formula, functional, remark, reaction energy (each species adsorbed separately) [eV]
"loss of one O atom from adsorbed RuOF2 to the Ru(0001) surface, leaving RuF2* and O*", optB88-vdW//rev-vdW-DF2, this method puts whole depositions too far uphill, -0.56
the reaction CH3Cl* → CH3* + Cl* on Mo(111), rev-vdW-DF2, not checked against measurements, -2.36